Simulation summary

Calculations on TiCrCo₂Sb₂ in R3m with vdW-DF (remark: doubtful: it includes the strain energy of another functional's geometry) yield an enthalpy of formation of -0.10 eV per atom.
Calculations on Cu3Au-type AuAg₃ with PET-OMat-S (machine-learned potential) yield an enthalpy of formation of -0.06 eV per atom.
With rev-vdW-DF2, we obtain for Sn₄C₃Ge in P3m1 an enthalpy of formation of 0.76 eV per atom.
With PBEsol, we obtain for Ga₃AlAs₂Bi₂ in Cm an enthalpy of formation of -0.09 eV per atom.
Calculations on Sr₂BiTaO₆ in I4/m with LDA yield an enthalpy of formation of -2.89 eV per atom.
With LDA, we obtain for TiVCN in R3m an enthalpy of formation of -1.45 eV per atom.
Calculations on HfSiC2 in P63mc with PET-OMat-S (machine-learned potential) yield an enthalpy of formation of -0.03 eV per atom.
Calculations on TiMoAl4 in Amm2 with r2SCAN (remark: doubtful: it includes the strain energy of another functional's geometry) yield an enthalpy of formation of -0.34 eV per atom.
With PBEsol, we obtain for Li₂AsBiO₆ in R3 an enthalpy of formation of -1.44 eV per atom.
With r2SCAN, we obtain for TiWRuAl₂ in I4mm an enthalpy of formation of -0.38 eV per atom.
With r2SCAN, we obtain for MgCdZnTe₃ in P3m1 an enthalpy of formation of -0.71 eV per atom.
Calculations on Mn₃Rh₃Sn₂ in P4mm with PBE (remark: doubtful: it includes the strain energy of another functional's geometry) yield an enthalpy of formation of 0.02 eV per atom.